Computed values

compound	space group	system	theory	remark	isotropic component of the germanium-73 hyperfine tensor [MHz]	anisotropic ⁷³Ge hyperfine coupling constant b (A∥ = a + 2b) [MHz]
alpha-quartz GeO2	P3121	Al on Ge's site next to Si on Ge's site, charge 0, spin 1/2, about C1 symmetry, nucleus: Ge with 4 O at 1.72 to 1.75 Å, 3.96 Å from the atom with the most spin	PBEsol on HSE06 geometries	HSE06, which gave the structure, may spread the hole too far; the isotropic part lacks core polarization	5.63	-0.05